Calculated properties

[HISS] O interstitial in low-density amorphous InGaZnO4 (5.24 g/cm³), at a site where it rests at charge 0 as a peroxide ion, with O bonded to Ga at 1.87 Å, Zn at 2.11 Å, and O bonded to Ga at 1.91 Å, In at 2.54 Å (remark: a learned potential made the glass; not checked against measurements, and a related check on crystals missed; a single hole may be bound too weakly; one site in one model; a lower form of another sort isn't counted): correlation energy U = -1.01 eV
[HSE] SiO2/4H-SiC(1-100) interface with one nearby Si atom replaced by C, in 4H-SiC, 2.0 Å from interface 1, site coordinated by 4 C (remark: one site in one model; includes a wider rearrangement of the stack; this method missed its lab check): spacing of the (q/q−1) and (q+1/q) charge transition levels, U_eff = ε(q/q−1) − ε(q+1/q), at q = +1 = 1.36 eV